Calculated properties

C3H9F6N3O2V2 in P2221 by HSE => calculated energy gap 4.40 eV
Cs2YbMgAs2 in P-4m2 by r²SCAN+rVV10 => calculated energy gap 0.06 eV
orthorhombic V₆Mo₅Ru in Immm by r²SCAN => calculated energy gap 0.00 eV
monoclinic K₂MoO₂S₂ (potassium dithiomolybdate) in C2/c by HSE => calculated energy gap 2.79 eV
hexagonal Ta₄GaC₂P in P6̄m2 by r²SCAN => calculated energy gap 0.00 eV
orthorhombic La₂Ir₅B₄ in Fmmm by r²SCAN => calculated energy gap 0.00 eV
orthorhombic C₂₀H₃₀Br₂Th in Fmm2 by HSE => calculated energy gap 4.03 eV
cubic Rb₂CeTeO₆ in Fm3̄m by HSE => calculated energy gap 3.11 eV